| Formula | Case | Theory | Elastic strain energy [meV per atom] | Mean in-plane stress (negative in compression) [GPa] |
|---|---|---|---|---|
| brownmillerite Sr₂In₂O₅ | -2.4% biaxial strain in the (100) plane | MACE-MPA-0 (machine-learned potential) | 8.729 | -3.664 |